Calculated properties

Formula & Symmetry & System & Functional & Remark & Result \\
\hline
single Fe atom on suspended 1H-MoS$_2$ monolayer with three S-column vacancies surrounding a single ring & - & - & RPBE on r2SCAN+rVV10 geometries & not checked against measurements; assumes that the spin changes freely; leaving the opening costs more & barrier to cross the sheet from its landing position 1.36 eV \\
amorphous phase of In-Ga-Zn-O with 5:1:3 cation stoichiometry & - & In atom (bonded to 6 O; 3.02 Å from the defect) at interstitial H (charge -1; as a hydroxyl; nearest metals Zn at 2.3 Å, Zn at 2.6 Å, Zn at 2.6 Å, In at 2.7 Å and Ga at 3.0 Å) & LAK on r2SCAN geometries & such values missed their lab check, which had only other elements; a learned potential made the glass; it may ionize in a larger cell; metals trap two of the electrons, and in HSE06 such forms are almost never as stable as charge +1 & QCC C_Q for In-115 -82 MHz \\
ZrO$_2$:La (6.25 cat%) in the monoclinic P21/c phase with compensating V_O on 1.56% of sites & - & film constrained in plane to the (111) net of the polar phase, biaxially strained by -3%, own lowest-energy orientation, alloy modeled by one Zr$_{30}$La$_2$O$_{63}$ SQS & r2SCAN+rVV10 & - & volume per cation 34.65 Å³; mean biaxial stress (tension positive) -7.0 GPa \\
pristine Ru(0001) & - & one impact of a neutral 25 eV F atom, normal impact on a slab at 0 K, aimed 0.1 Å away from the topmost Ru, with a top Ru atom 0.10 Å off the incident axis and another Ru, 2.0 Å deep, 1.48 Å off it & r2SCAN molecular dynamics & one trajectory, not a mean & maximum penetration depth of F below the topmost surface atom (negative if above it) -1.13 angstrom; r$_{min}$(projectile–Ru) over the trajectory 1.17 angstrom; highest single-atom ruthenium recoil energy in the target 13.58 eV \\
surface step Al(Me-amd)(C$_2$H$_5$)* → Al(C$_2$H$_5$)* + Me-amd* on the Al/Sc-terminated Al$_3$Sc(111) surface & - & Me-amd: N,N'-dimethylacetamidinate & harmonic transition-state theory on RPBE//rev-vdW-DF2 & DFT didn't follow the whole path & log10 of the forward rate constant in s⁻¹ at 200 °C 7.4; log10 of the forward rate constant in s⁻¹ at 300 °C 8.2; log10 of the forward rate constant in s⁻¹ at 400 °C 8.8; base-10 logarithm of the per-site reverse rate constant in s⁻¹ at 300 °C and unit coverages 12.1 \\
intermediate (INT) along the aqueous-phase pathway for In–O bond breaking by F⁻ in the In(OH)$_2$(H$_2$O)-OIn(OH)$_2$(H$_2$O) cluster model of In$_2$O$_3$ & - & 3 further explicit waters, etchant at 1 mol/L, a path on which the metal first binds the new group; at this point: with the bond whole and a new group other than water on the metal & ωB97M-V/SMD//B3LYP-D4 & - & WBI of the In–O bond to the leaving group 0.40; IAO partial charge of the central In 1.60 e; leaving-oxygen IAO charge -0.91 e; Wiberg bond order (WBO) of the new indium–fluorine bond 0.37 \\
bare amorphous InGaZnO4 & - & N atom (bonded to 2 C and Ta; one of 3 alike) of intact adsorbed Ta(NMe2)5, coverage 0.86 per nm² & PBEsol ΔSCF on r2SCAN+rVV10 geometries & its lab check passed, but had no case like this; one small patch, and a learned potential made the glass; partly dissociated, with a bond stretched by over 18%; at best metastable, as a reacted form is lower; a bond of the surface opens & N 1s core-electron binding energy (CEBE) from the adsorbate-free substrate's vacuum level on a scale anchored to one measured line 403.63 eV \\
ZrNi4Zn & F-43m & r2SCAN structure & HSE06 + Boltzmann transport with a constant mean free path & not checked against measurements & transverse Lorentz-force magnetoresistance Δρ/ρ (mean over three axes, B × MFP = 100 T nm) 2.4 %; transverse Lorentz-force magnetoresistance Δρ/ρ (mean over three axes, B × MFP = 1000 T nm) 75 %; orbital LMR at B × MFP = 100 T nm (mean of three axes) 1.2 %; orbital LMR at B × MFP = 1000 T nm (mean of three axes) 24 % \\